- HfSiC2 (No. 156), uniaxial [0001] strain of +1%: PBEsol on HSE06 bands+SOC longitudinal electron mobility (parallel to stress, 300 K) 132.7 cm² V⁻¹ s⁻¹, 300 K hole mobility μp, avg. over crystal directions 59.34 cm² V⁻¹ s⁻¹, longitudinal hole mobility μh (along the stress, T = 300 K) 35.56 cm² V⁻¹ s⁻¹, μp (⊥ stress, avg., 300 K) 71.23 cm² V⁻¹ s⁻¹